First-principles data

1. Al1 Ta1 Ti1 W1 (P4mm), (110) slab, 11.5 Å thick film: MS-PBEl N(E) within ~0.2 eV of E_F 0.749 states/eV per atom